Relaxed structures from a DFT study of the reaction Hf-N-H* + TiCl4 → Hf-N-TiCl3* + HCl (next cycle's ligand exchange; following N-H* + HfCl4 → N-HfCl3* + HCl and then N-HfCl3* + NH3 → N-HfCl2(NH2)* + HCl and then N-HfCl2(NH2)* + NH3 → N-HfCl(NH2)2* + HCl and then N-HfCl(NH2)2* + NH3 → N-Hf(NH2)3* + HCl; the grafted Hf is bonded to one N and two NH2 of the surface) on β-Si3N4(0001) with 6.0 NH2 and 6.0 NH per nm²

They can include metastable forms and reference structures, such as a clean host or a free molecule. Learned potentials proposed many of the starting structures, and made any amorphous part.

A slab (Cl4H50HfN72Si45Ti), relaxed in r2SCAN+rVV10 with the first 60 atoms held:
173
Lattice="13.1581 0 0 -6.5791 11.3953 0 0 0 27.5" pbc="T T F"
H 10.907 0.976 6
H 6.859 1.361 6
H 1.971 1.461 6
H 4.328 4.775 6
H 0.28 5.159 6
H 8.55 5.26 6
H -2.251 8.573 6
H 6.859 8.958 6
H 1.971 9.058 6
H 4.546 1.866 6.36
H -0.657 2.727 6.36
H 9.268 3.005 6.359
H -2.033 5.664 6.36
H 5.922 6.525 6.36
H 2.69 6.803 6.359
H 4.546 9.463 6.36
H -0.657 10.323 6.36
H -3.89 10.602 6.359
N 8.772 0 7.197
Si 10.487 0.212 7.197
Si 7.731 1.378 7.197
Si 1.52 2.207 7.197
N -0.203 2.392 7.197
N 4.609 2.426 7.197
N 8.752 2.779 7.197
N 2.193 3.798 7.197
Si 3.908 4.011 7.197
Si 1.152 5.177 7.197
Si 8.099 6.006 7.197
N -1.97 6.225 7.197
N 6.376 6.19 7.197
N 2.173 6.577 7.197
N -4.386 7.597 7.197
Si -2.672 7.809 7.197
Si 7.731 8.975 7.197
Si 1.52 9.804 7.197
N -0.203 9.989 7.197
N 4.609 10.023 7.197
N -4.406 10.375 7.197
N 4.386 0 8.649
N 10.985 1.02 8.649
N 1.97 1.372 8.649
N 6.782 1.406 8.649
Si 5.059 1.591 8.649
Si -1.152 2.42 8.649
Si 9.251 3.586 8.649
N -2.193 3.798 8.649
N 4.406 4.818 8.649
N 0.203 5.205 8.649
N 8.549 5.171 8.649
Si -1.52 5.39 8.649
Si 5.427 6.218 8.649
Si 2.672 7.384 8.649
N 4.386 7.597 8.649
N -2.173 8.617 8.649
N 1.97 8.969 8.649
N 6.782 9.003 8.649
Si 5.059 9.188 8.649
Si -1.152 10.017 8.649
Si -3.908 11.183 8.649
N 8.777 0.007 10.117
Si 10.499 0.208 10.104
Si 7.74 1.389 10.097
Si 1.508 2.214 10.106
N -0.22 2.404 10.101
N 4.618 2.414 10.1
N 8.758 2.796 10.106
N 2.191 3.802 10.122
Si 3.911 4 10.104
Si 1.153 5.189 10.107
Si 8.085 6.004 10.102
N -1.958 6.215 10.105
N 6.361 6.177 10.093
N 2.182 6.585 10.094
N -4.383 7.591 10.106
Si -2.669 7.799 10.089
Si 7.736 8.972 10.095
Si 1.513 9.812 10.083
N -0.212 9.998 10.096
N 4.614 10.012 10.095
N -4.406 10.384 10.096
N -2.198 8.638 11.524
N 6.78 8.939 11.527
N 2.009 8.979 11.516
Si 5.076 9.157 11.535
N 4.375 0 11.642
N 10.998 1.019 11.553
N 1.969 1.397 11.568
N 6.787 1.388 11.556
Si 5.065 1.578 11.556
Si -1.163 2.43 11.57
Si 9.233 3.613 11.573
N 4.415 4.786 11.563
N 0.218 5.235 11.569
N 8.528 5.182 11.559
Si -1.501 5.415 11.587
Si 5.423 6.19 11.558
Si 2.678 7.391 11.55
N 4.389 7.575 11.642
Si -1.148 10.018 11.572
Si -3.927 11.199 11.553
N -2.202 3.821 11.687
N 6.415 6.185 12.946
Si 1.536 9.835 12.924
N -0.151 9.981 12.945
N 4.618 10.054 12.912
N -4.509 10.368 12.928
Si 10.522 0.217 13.018
Si 7.741 1.314 12.989
Si 1.529 2.238 13.024
N 4.593 2.444 12.966
N -0.165 2.452 12.963
N 8.695 2.733 12.96
Si 3.909 4.023 13.037
Si 1.151 5.185 13.039
Si 8.112 6.011 13.031
N -1.98 6.325 12.975
N 2.166 6.572 12.966
Si -2.712 7.863 12.967
Si 7.691 8.956 13.003
N 2.206 3.819 13.141
N 8.756 7.608 13.106
N 2.242 11.39 13.095
H -0.468 3.196 13.598
H 2.943 6.487 13.624
H 4.301 1.803 13.697
H 9.414 2.79 13.674
H -2.35 5.703 13.694
H 6.033 6.79 13.669
H -4.738 11.051 13.668
H 4.682 9.503 13.757
H -3.049 9.746 14.024
N -2.393 8.991 14.295
N 1.86 1.3 14.448
N 0.172 5.067 14.436
N 8.673 5.238 14.443
N 10.982 0.951 14.493
N 6.843 1.078 14.511
N 4.318 4.917 14.45
H 1.69 8.126 14.516
N 6.758 8.923 14.462
N 1.752 9.143 14.525
H 11.864 1.435 14.554
H 6.047 1.703 14.61
H 8.342 4.329 14.713
H 5.289 5.08 14.672
H -0.492 5.791 14.668
H 2.793 1.091 14.797
H 6.376 9.806 14.777
H 2.597 9.415 15.013
Hf -0.561 10.023 15.008
H 10.316 1.286 15.168
H 1.264 1.53 15.234
H 8.977 5.779 15.242
H 7.274 8.503 15.229
H -2.808 8.589 15.151
H 7.484 1.313 15.265
H 0.608 4.731 15.285
H 3.782 4.69 15.276
N -2.074 11.297 15.727
H 0.415 7.762 16.12
N -0.526 8.158 16.054
H -2.884 10.838 16.138
H 4.72 0.679 16.345
Cl -2.153 5.197 16.858
N 0.541 10.633 17.036
Cl -3.525 8.101 17.103
H 1.493 10.294 17.136
H 7.122 0.207 17.336
Ti -1.294 7.276 17.47
H 0.001 10.122 17.748
Cl 0.662 6.198 18.105
Cl -1.133 8.74 19.236

A slab (Cl4H50HfN72Si45Ti), relaxed in r2SCAN+rVV10 with the first 60 atoms held:
173
Lattice="13.1581 0 0 -6.5791 11.3953 0 0 0 27.5" pbc="T T F"
H 10.907 0.976 6
H 6.859 1.361 6
H 1.971 1.461 6
H 4.328 4.775 6
H 0.28 5.159 6
H 8.55 5.26 6
H -2.251 8.573 6
H 6.859 8.958 6
H 1.971 9.058 6
H 4.546 1.866 6.36
H -0.657 2.727 6.36
H 9.268 3.005 6.359
H -2.033 5.664 6.36
H 5.922 6.525 6.36
H 2.69 6.803 6.359
H 4.546 9.463 6.36
H -0.657 10.323 6.36
H -3.89 10.602 6.359
N 8.772 0 7.197
Si 10.487 0.212 7.197
Si 7.731 1.378 7.197
Si 1.52 2.207 7.197
N -0.203 2.392 7.197
N 4.609 2.426 7.197
N 8.752 2.779 7.197
N 2.193 3.798 7.197
Si 3.908 4.011 7.197
Si 1.152 5.177 7.197
Si 8.099 6.006 7.197
N -1.97 6.225 7.197
N 6.376 6.19 7.197
N 2.173 6.577 7.197
N -4.386 7.597 7.197
Si -2.672 7.809 7.197
Si 7.731 8.975 7.197
Si 1.52 9.804 7.197
N -0.203 9.989 7.197
N 4.609 10.023 7.197
N -4.406 10.375 7.197
N 4.386 0 8.649
N 10.985 1.02 8.649
N 1.97 1.372 8.649
N 6.782 1.406 8.649
Si 5.059 1.591 8.649
Si -1.152 2.42 8.649
Si 9.251 3.586 8.649
N -2.193 3.798 8.649
N 4.406 4.818 8.649
N 0.203 5.205 8.649
N 8.549 5.171 8.649
Si -1.52 5.39 8.649
Si 5.427 6.218 8.649
Si 2.672 7.384 8.649
N 4.386 7.597 8.649
N -2.173 8.617 8.649
N 1.97 8.969 8.649
N 6.782 9.003 8.649
Si 5.059 9.188 8.649
Si -1.152 10.017 8.649
Si -3.908 11.183 8.649
N 8.776 0.006 10.108
Si 10.497 0.206 10.098
Si 7.739 1.389 10.099
Si 1.513 2.214 10.104
N -0.214 2.41 10.095
N 4.617 2.414 10.101
N 8.759 2.795 10.105
N 2.191 3.804 10.123
Si 3.911 4 10.106
Si 1.152 5.189 10.107
Si 8.083 6.004 10.1
N -1.958 6.22 10.104
N 6.358 6.178 10.097
N 2.18 6.586 10.098
N 8.774 7.591 10.112
Si -2.67 7.804 10.092
Si 7.734 8.974 10.093
Si 1.513 9.81 10.083
N -0.213 9.99 10.097
N 4.613 10.01 10.093
N -4.404 10.381 10.095
N 11.013 1.022 11.537
N -2.203 8.64 11.537
N 6.771 8.941 11.522
N 2.014 8.981 11.516
Si 5.067 9.158 11.536
N 4.379 -0.001 11.638
N 1.977 1.394 11.562
N 6.789 1.395 11.559
Si 5.067 1.58 11.561
Si -1.152 2.434 11.562
Si 9.238 3.607 11.572
N 4.412 4.785 11.565
N 0.213 5.236 11.568
N 8.53 5.179 11.557
Si -1.505 5.416 11.583
Si 5.415 6.188 11.562
Si 2.665 7.389 11.563
Si -1.143 10.019 11.579
Si -3.92 11.196 11.553
N -2.198 3.822 11.682
N 4.381 7.574 11.658
Si 1.543 9.849 12.92
N -0.143 9.975 12.945
N 4.616 10.06 12.917
N -4.51 10.363 12.927
N 8.827 0.013 13.04
Si 10.521 0.232 12.99
Si 7.747 1.33 12.992
Si 1.539 2.229 13.02
N -0.155 2.434 12.95
N 4.606 2.446 12.969
N 8.711 2.744 12.967
Si 3.916 4.019 13.045
Si 1.149 5.167 13.033
Si 8.102 6.008 13.017
N 6.408 6.179 12.953
N -2.01 6.314 12.981
N 2.137 6.575 12.981
Si -2.73 7.864 12.972
Si 7.677 8.961 12.996
N 2.211 3.814 13.137
N 8.737 7.606 13.118
H 9.478 2.686 13.638
H -0.462 3.158 13.606
H -2.501 5.682 13.621
H 4.374 1.808 13.727
H 2.9 6.515 13.657
H 6.034 6.806 13.661
H 4.47 9.453 13.713
H -4.742 11.048 13.666
H -3.075 9.736 14.083
N -2.426 8.971 14.339
N 10.905 1.113 14.419
N 1.879 1.294 14.441
N 0.137 4.992 14.413
N 8.719 5.231 14.427
N 6.733 8.912 14.443
N 6.899 1.063 14.528
N 4.312 4.915 14.456
H -0.638 5.624 14.525
N 1.83 9.286 14.542
H 11.865 1.386 14.566
H 8.432 4.282 14.614
H 2.827 1.072 14.749
H 6.117 1.687 14.694
H 5.276 5.092 14.69
H 6.242 9.754 14.709
H 1.892 8.304 14.771
Hf -0.539 9.999 15.017
H 2.556 9.76 15.059
H 1.34 1.585 15.247
H 0.384 7.298 15.197
H 7.237 8.549 15.242
H -2.812 8.582 15.202
H 10.464 0.821 15.279
H 7.564 1.221 15.283
H 3.752 4.74 15.278
H 0.574 4.807 15.307
H 8.729 5.784 15.273
N 4.528 0.004 15.565
H -1.167 7.319 15.62
N -0.326 7.882 15.625
H -2.83 10.982 16.069
H 4.832 0.766 16.164
N 0.428 10.145 17.006
H 1.424 10.277 17.149
Cl 2.322 7.667 17.212
Cl -2.211 8.764 17.641
Ti 0.085 8.082 17.716
H -0.044 10.721 17.696
Cl -0.426 5.867 17.966
Cl 0.372 8.745 19.84

A slab (H50HfN72Si45), relaxed in r2SCAN+rVV10 with the first 60 atoms held:
168
Lattice="13.1581 0 0 -6.5791 11.3953 0 0 0 27.5" pbc="T T F"
H 10.907 0.976 6
H 6.859 1.361 6
H 1.971 1.461 6
H 4.328 4.775 6
H 0.28 5.159 6
H 8.55 5.26 6
H -2.251 8.573 6
H 6.859 8.958 6
H 1.971 9.058 6
H 4.546 1.866 6.36
H -0.657 2.727 6.36
H 9.268 3.005 6.359
H -2.033 5.664 6.36
H 5.922 6.525 6.36
H 2.69 6.803 6.359
H 4.546 9.463 6.36
H -0.657 10.323 6.36
H -3.89 10.602 6.359
N 8.772 0 7.197
Si 10.487 0.212 7.197
Si 7.731 1.378 7.197
Si 1.52 2.207 7.197
N -0.203 2.392 7.197
N 4.609 2.426 7.197
N 8.752 2.779 7.197
N 2.193 3.798 7.197
Si 3.908 4.011 7.197
Si 1.152 5.177 7.197
Si 8.099 6.006 7.197
N -1.97 6.225 7.197
N 6.376 6.19 7.197
N 2.173 6.577 7.197
N -4.386 7.597 7.197
Si -2.672 7.809 7.197
Si 7.731 8.975 7.197
Si 1.52 9.804 7.197
N -0.203 9.989 7.197
N 4.609 10.023 7.197
N -4.406 10.375 7.197
N 4.386 0 8.649
N 10.985 1.02 8.649
N 1.97 1.372 8.649
N 6.782 1.406 8.649
Si 5.059 1.591 8.649
Si -1.152 2.42 8.649
Si 9.251 3.586 8.649
N -2.193 3.798 8.649
N 4.406 4.818 8.649
N 0.203 5.205 8.649
N 8.549 5.171 8.649
Si -1.52 5.39 8.649
Si 5.427 6.218 8.649
Si 2.672 7.384 8.649
N 4.386 7.597 8.649
N -2.173 8.617 8.649
N 1.97 8.969 8.649
N 6.782 9.003 8.649
Si 5.059 9.188 8.649
Si -1.152 10.017 8.649
Si -3.908 11.183 8.649
N 8.774 0.004 10.117
Si 10.493 0.206 10.1
Si 7.738 1.39 10.102
Si 1.51 2.207 10.107
N -0.217 2.396 10.101
N 4.615 2.412 10.099
N 8.766 2.791 10.095
N 2.189 3.798 10.126
Si 3.91 3.996 10.101
Si 1.157 5.188 10.103
Si 8.083 6.004 10.098
N -1.957 6.22 10.103
N 6.357 6.178 10.096
N 2.181 6.587 10.095
N 8.771 7.591 10.113
Si -2.671 7.805 10.094
Si 7.734 8.976 10.092
Si 1.505 9.809 10.09
N -0.22 9.986 10.108
N 4.614 10.013 10.091
N -4.404 10.382 10.096
N 8.534 5.172 11.549
N -2.213 8.632 11.544
N 6.77 8.95 11.524
N 1.997 8.984 11.528
Si 5.064 9.167 11.536
N 10.997 1.011 11.553
N 1.967 1.383 11.567
N 6.795 1.407 11.555
Si 5.075 1.573 11.555
Si -1.156 2.418 11.569
Si 9.255 3.603 11.553
N 4.401 4.792 11.559
N 0.219 5.233 11.564
Si -1.498 5.411 11.576
Si 5.41 6.192 11.555
Si 2.666 7.4 11.553
Si -1.144 10.008 11.606
Si -3.911 11.189 11.555
N -2.196 11.391 11.634
N -2.184 3.818 11.668
N 4.382 7.582 11.654
N 4.576 2.446 12.943
N 8.752 2.733 12.929
N 6.403 6.178 12.947
Si 1.496 9.831 12.948
N 4.588 10.059 12.919
N -4.482 10.341 12.93
Si 10.474 0.226 13.007
Si 7.728 1.363 13.017
Si 1.539 2.22 13.024
N -0.158 2.428 12.965
Si 3.901 4.013 13.026
Si 1.152 5.176 13.024
Si 8.099 5.99 13.007
N -1.994 6.302 12.973
N 2.167 6.555 12.958
Si -2.729 7.84 12.973
Si 7.688 8.952 12.987
N -0.182 9.944 12.996
N 8.733 7.587 13.123
N 2.197 11.393 13.116
N 2.197 3.81 13.152
H 9.497 2.695 13.623
H -0.491 3.136 13.62
H 2.936 6.484 13.624
H 6.051 6.836 13.64
H 4.459 1.821 13.734
H -2.401 5.663 13.657
H 4.381 9.43 13.684
H -4.705 11.02 13.674
H -3.001 9.679 14.16
N 10.877 1.093 14.438
N 1.893 1.284 14.446
N 4.328 4.898 14.449
N 0.167 5.091 14.444
N 8.685 5.192 14.424
N -2.395 8.872 14.376
N 6.724 8.916 14.43
N 6.816 1.307 14.469
N 1.766 9.101 14.517
H 11.835 1.337 14.629
H 8.392 4.236 14.57
H 5.309 5.072 14.613
H -0.382 5.917 14.644
H 1.678 8.092 14.568
H 6.198 9.754 14.636
H 6.2 2.076 14.685
H 2.836 1.06 14.762
H 2.539 9.422 15.081
H 1.329 1.535 15.247
H -2.813 8.447 15.2
H 7.253 8.631 15.244
Hf -0.494 9.934 15.153
H 10.339 0.891 15.268
H 7.311 0.973 15.3
H 3.864 4.576 15.287
H 0.701 4.836 15.264
H 8.604 5.731 15.275
N -2.039 11.276 15.757
H -1.202 7.356 16.119
N -0.616 8.169 16.246
H 4.836 0.706 16.268
H -2.824 10.896 16.279
N 0.772 10.794 16.639
H 1.661 10.402 16.923
H -0.015 8.004 17.042
H 0.362 11.202 17.472

A slab (Cl3H49HfN72Si45Ti), relaxed in r2SCAN+rVV10 with the first 60 atoms held:
171
Lattice="13.1581 0 0 -6.5791 11.3953 0 0 0 27.5" pbc="T T F"
H 10.907 0.976 6
H 6.859 1.361 6
H 1.971 1.461 6
H 4.328 4.775 6
H 0.28 5.159 6
H 8.55 5.26 6
H -2.251 8.573 6
H 6.859 8.958 6
H 1.971 9.058 6
H 4.546 1.866 6.36
H -0.657 2.727 6.36
H 9.268 3.005 6.359
H -2.033 5.664 6.36
H 5.922 6.525 6.36
H 2.69 6.803 6.359
H 4.546 9.463 6.36
H -0.657 10.323 6.36
H -3.89 10.602 6.359
N 8.772 0 7.197
Si 10.487 0.212 7.197
Si 7.731 1.378 7.197
Si 1.52 2.207 7.197
N -0.203 2.392 7.197
N 4.609 2.426 7.197
N 8.752 2.779 7.197
N 2.193 3.798 7.197
Si 3.908 4.011 7.197
Si 1.152 5.177 7.197
Si 8.099 6.006 7.197
N -1.97 6.225 7.197
N 6.376 6.19 7.197
N 2.173 6.577 7.197
N -4.386 7.597 7.197
Si -2.672 7.809 7.197
Si 7.731 8.975 7.197
Si 1.52 9.804 7.197
N -0.203 9.989 7.197
N 4.609 10.023 7.197
N -4.406 10.375 7.197
N 4.386 0 8.649
N 10.985 1.02 8.649
N 1.97 1.372 8.649
N 6.782 1.406 8.649
Si 5.059 1.591 8.649
Si -1.152 2.42 8.649
Si 9.251 3.586 8.649
N -2.193 3.798 8.649
N 4.406 4.818 8.649
N 0.203 5.205 8.649
N 8.549 5.171 8.649
Si -1.52 5.39 8.649
Si 5.427 6.218 8.649
Si 2.672 7.384 8.649
N 4.386 7.597 8.649
N -2.173 8.617 8.649
N 1.97 8.969 8.649
N 6.782 9.003 8.649
Si 5.059 9.188 8.649
Si -1.152 10.017 8.649
Si -3.908 11.183 8.649
N 8.779 0.004 10.114
Si 10.496 0.206 10.101
Si 7.736 1.388 10.105
Si 1.507 2.214 10.104
N -0.222 2.406 10.104
N 4.61 2.421 10.096
N 8.758 2.795 10.109
N 2.187 3.804 10.123
Si 3.908 4.007 10.101
Si 1.15 5.189 10.105
Si 8.089 5.999 10.106
N -1.963 6.211 10.107
N 6.364 6.18 10.095
N 2.181 6.584 10.093
N -4.382 7.589 10.119
Si -2.666 7.8 10.092
Si 7.737 8.974 10.097
Si 1.514 9.813 10.08
N -0.208 9.993 10.086
N 4.62 10.013 10.097
N -4.406 10.384 10.095
N 6.785 1.379 11.545
Si 2.682 7.388 11.547
N -2.18 8.639 11.525
N 2.004 8.969 11.512
N 6.789 8.956 11.539
Si 5.083 9.168 11.543
Si -3.916 11.204 11.548
N 4.377 0.005 11.614
N 10.996 1.015 11.553
N 1.969 1.398 11.562
Si 5.069 1.585 11.55
Si -1.163 2.426 11.573
Si 9.213 3.583 11.6
N 4.39 4.821 11.552
N 0.207 5.233 11.565
N 8.533 5.174 11.569
Si -1.516 5.404 11.586
Si 5.426 6.199 11.558
Si -1.145 10.035 11.556
N 10.944 3.809 11.707
N 4.393 7.585 11.653
N 4.572 2.463 12.932
N 6.426 6.208 12.949
Si 1.518 9.822 12.912
N -0.153 10.023 12.923
N 4.607 10.055 12.925
N -4.46 10.362 12.933
Si 10.493 0.22 13.003
Si 7.664 1.287 13.047
Si 1.546 2.241 13.018
N -0.154 2.433 12.962
N 8.663 2.704 12.99
Si 3.91 4.028 13.021
Si 1.148 5.183 13.022
Si 8.125 6.025 13.023
N -1.982 6.318 12.983
N 2.158 6.572 12.963
Si -2.681 7.879 12.974
Si 7.714 8.973 13.01
N 2.203 3.83 13.137
N -4.378 7.62 13.137
N 2.226 11.367 13.095
H -0.479 3.147 13.616
H -2.455 5.696 13.644
H 2.927 6.49 13.629
H 6.061 6.851 13.648
H 9.425 2.653 13.668
H 4.559 9.461 13.742
H -4.641 11.047 13.686
H 4.99 2.036 13.756
H -2.92 9.748 14.055
N -2.269 8.982 14.316
N 6.651 1.007 14.414
N 10.908 1.104 14.426
N 1.916 1.308 14.431
N 4.342 4.906 14.443
N 0.165 5.078 14.437
N 8.725 5.24 14.437
H 11.874 1.375 14.542
H 1.412 8.077 14.464
N 6.769 8.945 14.462
N 1.601 9.078 14.524
H 8.421 4.296 14.622
H 5.319 5.093 14.612
H -0.526 5.793 14.607
H 2.877 1.252 14.736
H 6.315 9.819 14.694
Hf -0.467 10.375 14.984
H 6.559 1.774 15.072
H 2.455 9.196 15.057
H 1.315 1.406 15.238
H -2.733 8.613 15.152
H 10.505 0.783 15.294
H 3.872 4.603 15.285
H 0.642 4.8 15.282
H 8.728 5.806 15.276
H 7.331 8.661 15.26
H 4.285 0.927 16.072
N -2.023 11.345 16.082
H 8.189 0.401 16.296
H -1.227 8.094 16.594
N 1.06 11.038 16.683
N -0.888 9.033 16.769
Cl -3.861 8.471 17.134
H 1.691 10.338 17.059
H 7.109 0.001 17.479
H -0.2 8.95 17.509
Ti -2.474 10.334 17.528
Cl 2.352 0.215 18.239
Cl -1.05 10.841 19.249
